Computed values

## YScSn [#139]
LDA results
mean atomic volume: 25 Å³ per atom